DFT results

[DFT (r2SCAN)] amorphous InGaZnO4 of low density (5.53 g/cm³), O atom (bonded to 1 In, 1 Ga and 2 Zn; 3.21 Å from the defect) at an O vacancy holding one H (charge +1; as H on metal; the missing O was bonded to 2 In and 1 Ga; nearest metals In at 2.0 Å, In at 2.2 Å, Ga at 2.9 Å, Ga at 3.1 Å and Zn at 3.2 Å) (remark: such values missed their lab check; a learned potential made the glass): ¹⁷O C_Q = -2.60 MHz, quadrupolar asymmetry parameter η_Q = 0.69
[r2SCAN on r2SCAN+rVV10 geometries] Lu replacing Al at the 180° (101̄0) DW in wurtzite-phase AlN, zigzag inversion domain boundary (IDB*), charge state q = 0, one defect per 93 Å² of wall, planar wall motion (remark: not checked against measurements): activation energy for the domain wall to step through the defect (easier direction) = 3.224 eV, ΔE‡ of the domain-wall step through the defect, harder direction = 3.318 eV, overall activation energy for the domain wall to cross the defect, easier direction = 3.298 eV, overall migration barrier of the domain wall past the defect in the harder direction = 3.323 eV, barrier to domain-wall motion in the defect-free reference, same wall area = 3.110 eV
[r2SCAN+rVV10 on rescaled r2SCAN geometries] iridium (Fm3̄m), O trapped at a vacancy, O neighboring 3 Ir, incl. vacancy formation, μ_O from O₂(g) (remark: not checked against measurements): heat of solution without zero-point correction = 1.89 eV, dissolution energy with r2SCAN zero-point correction = 1.94 eV
[r2SCAN-D4//ωB97X-D3(BJ)] gas-phase dissociative ionization e⁻ + V(OiPr)3 → V(OiPr)2⁺ + OiPr + 2 e⁻ (remark: not checked against measurements): thermochemical onset at 0 K = 10.48 eV
[DFT (r2SCAN)] wurtzite GaN with Be on 12.5% of the cation sites and Si on 12.5% of the cation sites, stress-free, one quasi-random Ga36Be6Si6N48 cell (remark: not checked against measurements): electromechanical coupling factor kt² = 0.5 %
[RPBE//rev-vdW-DF2] Mo(111) with adsorbed cyclo-CH₂CH₂CH₂CH₂CH₂ (remark: the same calculation in rev-vdW-DF2 missed its lab check): ΔE_ads (negative for stable adsorption) = 0.23 eV, formation energy w.r.t. CH₄(g) + H₂(g) = 4.33 eV
[HSE06-D3(BJ)//r2SCAN+rVV10 with a ωB97M-V cluster correction] Si(001)-(2×1):H, reaction H* + H* → H2(g) (recombinative desorption) at neighbouring atoms of two dimers in one row (Si-H and Sn-H), lateral cell area of 2.36 nm² (remark: not checked against measurements): reaction energy with products at infinite separation = 1.89 eV, surface reaction energy excluding product desorption = 1.81 eV, E_des of the gaseous product = 0.08 eV
[harmonic transition-state theory on optB88-vdW//rev-vdW-DF2] NCH₂CHN(ads) → NCHCHN(ads) + H(ads) on NiAl(110) with mixed Al/Ni termination (remark: the same calculation in rev-vdW-DF2 missed its lab check on barriers): base-10 logarithm of the forward reaction rate constant in s⁻¹ at 200 °C = 3.8, base-10 logarithm of the forward reaction rate constant in s⁻¹ at 300 °C = 5.5, base-10 logarithm of the forward reaction rate constant in s⁻¹ at 400 °C = 6.6, 300 °C reverse rate constant per site at unit coverages, log10(k/s⁻¹) = 3.3